crystal & case & method & remark & lowest removal energy found among the sites, with any ligands supplied by the surface [eV] \\
\hline
α-Al$_{2}$O$_{3}$(0001) bearing 15.3 bridging OH groups per nm², after uptake of 1.5 HCl per nm² & removal of one surface atom as H2O(g), 1.37 nm² cell & rev-vdW-DF2//r2SCAN+rVV10 & not checked against measurements; an upper bound & 1.25 \\